Calculated properties

Within DFT (PBEsol), CaTiTa2V2Co2Ru3Sb6 (space group P3m1, #156) is found to have a crystallographic density Dx of 8.69 g cm⁻³ and a decomposition energy ΔEd (compound minus competing phases) of 48 meV per atom.
Within r²SCAN+rVV10, Sr5Se14 (space group P-4, #81) is found to have a crystallographic density Dx of 5.10 g cm⁻³, a decomposition energy ΔEd (compound minus competing phases) of 72 meV per atom and an atomisation energy per atom of 3.69 eV/atom.
PtAu2Al6 (space group I4/mcm, #140) was studied in r2SCAN meta-GGA, where its crystallographic density Dx equals 8.22 g cm⁻³, its decomposition energy ΔEd (compound minus competing phases) equals 302 meV per atom, its atomisation energy per atom equals 4.13 eV/atom and its Fermi-level density of states equals 0.39 per eV per atom.
La2Ti4O11 (space group P63, #173) was studied in r2SCAN meta-GGA, where its crystallographic density Dx equals 5.50 g cm⁻³, its decomposition energy ΔEd (compound minus competing phases) equals 103 meV per atom and its atomisation energy per atom equals 6.84 eV/atom.
TlNbSe3 (space group P212121, #19) was studied in r²SCAN+rVV10, where its crystallographic density Dx equals 6.93 g cm⁻³ and its atomisation energy per atom equals 4.21 eV/atom.
ZnCo2O4 (space group R3m, #160) was studied in r2SCAN meta-GGA, where its crystallographic density Dx equals 6.12 g cm⁻³, its decomposition energy ΔEd (compound minus competing phases) equals 108 meV per atom and its atomisation energy per atom equals 4.58 eV/atom.
Within r2SCAN meta-GGA, TlAg3S2 (space group P-3m1) is found to have a crystallographic density Dx of 6.38 g cm⁻³, a decomposition energy ΔEd (compound minus competing phases) of 55 meV per atom and an atomisation energy per atom of 2.94 eV/atom.
Within r2SCAN meta-GGA, TlPb2LaSnSe5 (space group R3m) is found to have a crystallographic density Dx of 6.89 g cm⁻³, a decomposition energy ΔEd (compound minus competing phases) of 24 meV per atom and an atomisation energy per atom of 3.76 eV/atom.